Q: What does r2SCAN on r2SCAN+rVV10 geometries give for intact adsorbed SiH2Cl2 on pristine AlN (101̄0) facet (coverage 1.08 per nm²) (remark: at best metastable, as a reacted form is lower)?
A: The ΔVL on adsorption with respect to the adsorbate-free substrate is -1.01 eV.

Task: estimate the r2SCAN result for wurtzite AlN with P on 4.17% of the anion sites (stress-free, Al48P2N46 cell, single domain) (remark: not checked against measurements).
Answer: stress-form piezoelectric constant (e33) 1.47 C/m², stress-form piezoelectric constant (e31) -0.52 C/m², stress-form piezoelectric constant (e15) -0.28 C/m² and thin-film piezoelectric stress constant e31,f (clamped) -0.92 C/m²

Q: What does CCSD(T)//PBE0-D3(BJ) give for the gas-phase reaction SbH2(OiPr) → SbH + iPrOH (remark: not checked against measurements)?
A: The reaction enthalpy ΔHr at T = 298 K is 91.5 kJ mol⁻¹.

Task: estimate the RPBE result for a Si dangling bond bonded to two Si atoms and one Ge atom near the SiO₂/strained Si₀.₅Ge₀.₅(001) interface, Si₀.₅Ge₀.₅ at the in-plane lattice constant of Si (0.8 Å into the Si0.5Ge0.5 from interface 2, total charge 0, reaction: Si• + H2 → Si-H + H) (remark: one path at one site in one model; the released atom ends up bonded, not free; the same calculation in HSE06 missed its lab check).
Answer: forward energy barrier 1.02 eV

Q: What does DD-RSH-CAM + a hydrogenic model with r2SCAN's band mass give for a gadolinium atom occupying a tungsten lattice site in 2H-tungsten(IV) sulfide (P6₃/mmc, No. 194) (remark: the carriers may be the host's own; not converged with the cell's size; this method missed its lab check; 4f levels left out)?
A: The E(0/−) - E_VBM is 0.09 eV and the E_CBM - E(0/−) is 1.53 eV.

Task: estimate the r2SCAN result for InGaZnO₄ (R3m) containing 1.4×10²¹ cm⁻³ of W_Zn defects (11.1% of Zn sites) (crystal with Ga and Zn in separate layers, periodic array of neutral dopants, at the undoped r2SCAN lattice, site symmetry m, no spin-orbit coupling) (remark: not checked against measurements).
Answer: band velocity at the Fermi surface normalized to the undoped band's (corrected for the dopant array's band folding) 1, Bloch character of the unfolded band at the Fermi energy 96 %, projection of the band onto W atoms at the Fermi surface 1.5 % and contribution of the replaced host atom to the band at the Fermi surface before doping 1.1 %

Task: estimate the r2SCAN result for the •Ga≡N3 defect near the Al₂O₃/Al₀.₂₅Ga₀.₇₅N(0001) interface (0.9 Å into the Al0.25Ga0.75N from interface 1, the Ga face, (0001), of Al0.25Ga0.75N against Al2O3, total charge 0, reaction: Ga• + H2O → Ga-OH + H) (remark: one path at one site in one model; the released atom ends up bonded, not free; not checked against measurements).
Answer: reverse barrier 0.50 eV

Task: estimate the r2SCAN result for GaN:Be (P6₃mc) with [Be] = 9.2×10²⁰ cm⁻³ (2.08% of Ga sites) (periodic array of neutral dopants, at the undoped r2SCAN lattice, no spin-orbit coupling) (remark: the same calculation in HSE06 missed its lab check).
Answer: Burstein–Moss shift of the undoped host at the same hole concentration in the rigid-band approximation 0.229 eV, rigid-band optical mass of the undoped host at the same hole density 1.46 m_0 and unscreened ħω_p (undoped host, rigid bands, same hole concentration) 0.931 eV

Task: estimate the ωB97M-V//PBE0-D3(BJ) result for the gas-phase reaction Ru(CH3)Cp(CO)2 → RuCp(CO)2 + CH3 (remark: not checked against measurements).
Answer: reaction enthalpy ΔrH at T = 298 K 231.4 kJ mol⁻¹

Task: estimate the r2SCAN on PBEsol geometries result for randomly distributed substitutional O on C sites in titanium(IV) carbide (Fm3̄m, No. 225) (2.9 per 100 lattice sites, or 6% of the C sites).
Answer: approximate relative contribution of titanium to the PDOS at EF 76 %, approximate relative contribution of carbon to the PDOS at EF 23 % and approximate relative contribution of oxygen to the PDOS at EF 1 %

Q: What does binary-encounter-Bethe (BEB) theory on Hartree-Fock orbitals with an ωB97M-V threshold give for gaseous Y(SH)2 (name: bis(sulfanyl)yttrium) (remark: not checked against measurements; Hartree-Fock's electronic state may differ from DFT's)?
A: The total ionization cross section at an incident electron energy of 50 eV is 13.3 Å², the total ionization cross section at an incident electron energy of 70 eV is 13.2 Å², the total ionization cross section at an incident electron energy of 100 eV is 12.2 Å², the total ionization cross section at an incident electron energy of 200 eV is 9.01 Å², the total ionization cross section at an incident electron energy of 500 eV is 5.02 Å² and the total ionization cross section at an incident electron energy of 1000 eV is 2.98 Å².

Task: estimate the RPBE//rev-vdW-DF2 result for the surface reaction Al(N(CH₃)₂)3(ads) + TaCl₅(ads) → Al(N(CH₃)₂)3Cl(ads) + TaCl₄(ads) on Al-terminated Al₃Ta(110).
Answer: Ea relative to separately adsorbed reactants 1.25 eV

Q: What does ωB97M-V//r2SCAN+rVV10 give for SiH(NMe2)3 adsorbed on bare amorphous InGaZnO4 (coverage 0.86 per nm², intact) (remark: not checked against measurements; one small patch, and a learned potential made the glass; at best metastable, as a reacted form is lower in r2SCAN+rVV10; a bond of the surface opens)?
A: The E_slab+ads − E_slab − E_ads,free is -2.86 eV.

Task: estimate the r2SCAN molecular dynamics result for the recoil ejection of CuBr from the surface of initially clean Cu(111) with 1.5 Br atoms added per nm² (kick along the outward normal to the group CuBr as a whole with ligands that it shared with its neighbours, which has 9 Cu-Cu and 2 Br-Cu bonds to the surface and whose Cu lies 2.02 Å below the highest atom, 0.66 nm² cell at 0 K, one trajectory after a recoil of 5.29 eV).
Answer: normal translational energy of CuBr at t = 217.18 fs 0.50 eV and normal translational energy of CuBr at t = 282.95 fs 0.30 eV

Q: What does PBEsol give for Os_Si–V_Si defect complex in osmium monosilicide (Pm3̄m, No. 221) (remark: not checked against measurements; uses lower magnetic states in which it wasn't relaxed)?
A: The pair binding energy for Si vacancy and Os on Si's site (energy released on pairing) is 0.30 eV.

Task: estimate the PBEsol result for polar orthorhombic Hf₀.₅Zr₀.₅O₂ (space group 29) with cation-site Sc at 6.25% and compensating O vacancies on 1.56% of the O sublattice ((001) film at -1% biaxial strain, one quasi-random Hf15Zr15Sc2O63 cell, single domain, axis 1 the long one and 3 along the polarization as counted from fluorite) (remark: not checked against measurements).
Answer: elastic constant C44 81 GPa, elastic constant C55 86 GPa and elastic constant C66 124 GPa

Q: What does r2SCAN+rVV10 give for Ge:Hf₀.₅Zr₀.₅O₂, monoclinic P21/c, with Ge on 6.25% of cation sites and uncompensated V_O on 1.56% of O sites (stress-free, one quasi-random Hf15Zr15Ge2O63 cell)?
A: The mass density is 7.797 g/cm3 and the effective polar optical phonon frequency is 347 cm^-1.

Q: What does RPBE//rev-vdW-DF2 give for the CH₂CCHCCH adsorbate on the Ni/Si-terminated NiSi(111) facet (remark: the same calculation in rev-vdW-DF2 missed its lab check on binding energies)?
A: The G_ads (harmonic), 10 Pa, 200 °C is -1.52 eV, the G_ads (harmonic), 10 Pa, 300 °C is -1.19 eV and the G_ads (harmonic), 10 Pa, 400 °C is -0.87 eV.

Task: estimate the B2GP-PLYP-D3(BJ)//ωB97X-D3(BJ) result for the gas-phase dissociative electron attachment e⁻ + HfCl2(OMe) → HfCl2⁻ + OCH3 (remark: not checked against measurements).
Answer: thermochemical threshold at 0 K 4.02 eV

Q: What does optB88-vdW//r2SCAN+rVV10 give for the reaction [C6H6N]* + MoCl5 → Cl* + [C6H6N]MoCl4 at a full inhibitor layer of aniline (bound by aniline + OH* → C6H6N* + H2O; 2.7 per nm²) on amorphous TiO2 with 4.1 OH per nm² (1.46 nm² cell) (remark: not checked against measurements; from a constrained structure, not a true saddle; one patch of a glass that a learned potential made; the products lie above the transition state)?
A: The ΔETS (vs. separated reactants) is -1.47 eV.

Q: What does RPBE + transition-state theory with r2SCAN vibrations give for the aluminum vacancy in Al₆Re (Cmcm, No. 63) (remark: the same calculation in r2SCAN missed its lab check on diffusion in compounds)?
A: The log10(D_defect,c / cm² s⁻¹) at 300 °C is -5.4.

Task: estimate the transition-state theory on RPBE with PBEsol's prefactor result for a single Ir adatom at a close-packed step of Rh(100) (remark: the same calculation in r2SCAN+rVV10 missed its lab check on barriers; the prefactor is assumed, and may be tenfold off).
Answer: kex,down per path (T = 25 °C) 0.012 s⁻¹, kex,down per path (T = 100 °C) 9.0 s⁻¹, kex,down per path (T = 250 °C) 16000 s⁻¹ and kex,down per path (T = 400 °C) 1.1e+06 s⁻¹

Task: estimate the r2SCAN with HSE06 band edges result for the fluorine interstitial in monoclinic zirconium(IV) oxide (in the growth that favours it most, with chemical potentials relative to the elements of -2.81 eV for F) (remark: a lower state may be missing; not checked against measurements).
Answer: defect formation energy of the +2 charge state for EF at the valence band edge -0.28 eV, defect formation energy of the -1 charge state for EF at the valence band edge 3.89 eV and formation energy with the Fermi level at midgap 1.29 eV

Q: What does r2SCAN+rVV10 give for initially bare amorphous Al2O3, after replacing 7.2 O per nm² by 2 F each (1.11 nm² cell) (remark: a rebuilt layer, which a real surface needn't reach; one patch of a glass that a learned potential made; the slab may be too thin)?
A: The ⟨q_Bader⟩ before modification, surface Al sites taking up 1 added F is 2.58 e, the ⟨q_Bader⟩ after modification, surface Al coordinated by 1 added F is 2.59 e, the starting mean length of the surviving Al–O back bonds at surface Al to which 1 added F will be bonded is 1.823 Å and the average length of the unbroken Al–O back bonds after surface modification, for surface Al atoms with 1 added F attached is 1.797 Å.

Q: What does r2SCAN give for wurtzite AlN with 16.7% Y on the cation sublattice ((0001) film at +3% biaxial strain, one quasi-random Al40Y8N48 cell, uniform polarization reversal through the layered hexagonal structure) (remark: not checked against measurements)?
A: The polarization reversal barrier is 229.2 meV per formula unit and the energy difference between the reversed and initial states at fixed dopant positions is 2.0 meV per formula unit.

Q: What does HSE06 give for As on C's site in C (Fd-3m) (charge 0, spin 1/2, about C3v symmetry, nucleus: As with 4 C at 1.77 to 1.79 Å, part of the defect and with the most spin) (remark: the cell is far too small for this state; the isotropic part lacks core polarization; in a test radical the isotropic part was over 25% off the all-electron value)?
A: The principal HFCC A(⁷⁵As), smallest in magnitude is -18.9 MHz, the ⁷⁵As hyperfine principal component A2 (ordered by magnitude) is -18.9 MHz and the ⁷⁵As hyperfine principal component Azz (largest in magnitude) is 74.4 MHz.

Task: estimate the optB88-vdW//rev-vdW-DF2 result for atomic carbon adsorbed on iridium (111) with carbon preadsorbed at 3.9 atoms/nm² (1.03 nm² cell) (remark: the same calculation in rev-vdW-DF2 missed its lab check on clean surfaces; the search may have missed a lower arrangement of the layer).
Answer: formation energy referenced to gas-phase CH₄ and H₂ 2.22 eV and adsorption energy difference from the bare surface (positive if weaker) 0.77 eV

Task: estimate the HSE06 result for wurtzite-structure Zn₀.₆₇Mg₀.₃₃O with 12.5% cation-site occupancy by gallium and 6.25% charge-compensating metal-site vacancies (stress-free, one quasi-random Zn23Mg16Ga6O48 cell) (remark: not checked against measurements).
Answer: open-circuit longitudinal sound velocity along the c axis 6.27 km/s

Q: What does scalar-relativistic r2SCAN give for an isolated neutral Cl–Au atom pair (lowest electronic state found, spin-unrestricted)?
A: The ⟨S^2⟩ at 0.3 Å separation is 0.00, the ⟨S^2⟩ at 0.35 Å separation is 0.00, the ⟨S^2⟩ at 0.4 Å separation is 0.00, the ⟨S^2⟩ at 0.45 Å separation is 0.00, the ⟨S^2⟩ at 0.5 Å separation is 0.00 and the ⟨S^2⟩ at 0.6 Å separation is 0.00.

Q: What does binary-encounter-Bethe (BEB) theory on Hartree-Fock orbitals with an ωB97M-V threshold give for gaseous Rh(hfac)(CO)2 (name: dicarbonyl(hexafluoroacetylacetonato)rhodium) (remark: not checked against measurements; Hartree-Fock's electronic state may differ from DFT's)?
A: The σ_max (total electron-impact ionization) is 24.3 Å² and the energy of the electron-impact ionisation cross-section maximum is 107 eV.

Q: What does RPBE give for Pd cluster with 5 atoms on Co(0001) (lowest form found, unreacted with the surface) (remark: the same calculation in r2SCAN+rVV10 missed its lab check; a larger cell may hold a lower, longer shape; this method wrongly makes the bulk metal magnetic)?
A: The formation energy per atom with respect to bulk metal is 0.04 eV.

Task: estimate the RPBE at r2SCAN's lattice result for a phosphorus atom occupying an indium lattice site in bixbyite diindium trioxide (Ia3̄, No. 206) (charge +2, C2 symmetry).
Answer: mean P–O distance (defect P to 4 O neighbours) 1.588 Å